Simulation summary

gaseous CoCl2(OH), name: dichloro(hydroxo)cobalt by ωB97X-D3(BJ) => zero-point energy 0.421 eV, lowest harmonic frequency 106 cm-1, largest harmonic wavenumber 3868 cm-1
bare Mo(110), reaction Ru(EtCp)2 → Ru(EtCp)* + EtCp* (Ru(EtCp)2 = bis(ethylcyclopentadienyl)ruthenium) at a full inhibitor layer of 3-hexyne (bound by hexyne → C6H9* + ½ H2; 3.3 per nm²), less one molecule per cell,, 1.54 nm² cell, gas at 10 Pa by transition-state theory on rev-vdW-DF2//r²SCAN+rVV10 (remark: not checked against measurements; a spectator ligand has slipped on or left its metal; from a constrained structure, not a true saddle; the inhibitors move aside, over an unknown barrier; the product can fall back, so it assumes a further step that takes 1 s; with estimated vibrations) => log₁₀ of the net reaction rate per surface site (s⁻¹) at 150 °C, side reactions ignored -23.7, log₁₀ of the net reaction rate per surface site (s⁻¹) at 250 °C, side reactions ignored -21.9, log₁₀ of the net reaction rate per surface site (s⁻¹) at 350 °C, side reactions ignored -20.6
the gas-phase reaction Al(iBu)3 + H2O → Al(iBu)2(OH) + isobutane by ωB97M-V//PBE0-D3(BJ) (remark: not checked against measurements; the reactants first form a complex; the barrier from the reactants' complex may be much higher) => ΔH‡ (298 K), one step, relative to separated reactants -9.7 kJ/mol, one-step free-energy barrier at T = 298 K and p = 1 bar, measured from the isolated reactants 33 kJ/mol, one-step free-energy barrier at T = 500 K and p = 1 bar, measured from the isolated reactants 63 kJ/mol, one-step free-energy barrier at T = 700 K and p = 1 bar, measured from the isolated reactants 92 kJ/mol
polar orthorhombic (Pca21) Hf0.5Zr0.5O2 with Fe on 18.8% of the cation sites and compensating vacancies on 4.69% of the O sites, zero pressure, single Hf13Zr13Fe6O61 SQS realization, uniform (no nucleation or domain walls) switching through the tetragonal phase by r2SCAN meta-GGA (remark: not checked against measurements; an electronic state is unsure; the tetragonal structure is no minimum here, so the path may pass by others) => activation barrier for ferroelectric switching 36.9 meV per formula unit, energy of the switched state relative to the initial state, with the dopant sites unchanged 13.2 meV per formula unit, half the switched polarization along c 41.5 μC/cm2
diamond-structure Si (Fd-3m) in which As replaces 0.463% of the atoms (N_As = 2.3×10²⁰ cm⁻³), non-SOC calculation, ordered array of neutral impurities, host at its undoped r2SCAN lattice constants by r2SCAN meta-GGA (remark: the same calculation in HSE06 missed its lab check) => height of the Fermi level above the valence band top 0.889 eV, m*_opt (electrons) 0.318 m0, unscreened Drude plasma energy 0.998 eV
SiMe4 adsorbed on chlorinated monoclinic HfO2(-111), with 2.3 terminal Cl and 6.9 bridging Cl per nm², molecular adsorption, coverage 0.76 nm⁻² by rev-vdW-DF2//r²SCAN+rVV10 (remark: not checked against measurements) => ΔE_ads (negative means binding) -0.33 eV
a-InGaZnO4 cooled at a rate of 270 × 10¹² K/s, O atom (bonded to 1 In, 1 Ga and 2 Zn; to 1 In, 1 Ga and 1 Zn without the defect; 3.12 Å from the defect) at an O vacancy holding one H (charge -1; as H on metal; the missing O was bonded to 2 In and 2 Zn; nearest metals Zn at 1.9 Å, In at 2.0 Å, In at 2.5 Å, Zn at 2.8 Å and In at 3.5 Å) by LAK on r²SCAN geometries (remark: such values missed their lab check; a learned potential made the glass; metals trap two of the electrons, and in HSE06 such forms are almost never as stable as charge +1; includes a lasting rearrangement of the glass) => ¹⁷O C_Q 2.71 MHz
amorphous oxide with a metal composition of In:Ga:Zn = 2:1:1, In atom (neighbours O at 2.05, 2.12, 2.16, 2.19 and 2.23 Å; H at 2.02 Å; nearest metal Zn at 3.01 Å; 2.02 Å from the defect) at interstitial H (charge 0; as H on metal; nearest metals Zn at 1.8 Å, Zn at 1.9 Å, In at 2.0 Å, Zn at 2.4 Å and Ga at 3.2 Å) by HSE06 on r²SCAN geometries (remark: a learned potential made the glass; this method's Ga and In couplings were 30 to 70% too small in two measured radicals; the isotropic part lacks core polarization; this form is never the stable one in HSE06) => ¹¹⁵In Fermi contact hyperfine coupling -186 MHz, smallest-magnitude principal value of the ¹¹⁵In hyperfine tensor -150 MHz, intermediate-magnitude principal value of the ¹¹⁵In hyperfine tensor -203 MHz, largest-magnitude principal value of the ¹¹⁵In hyperfine tensor -206 MHz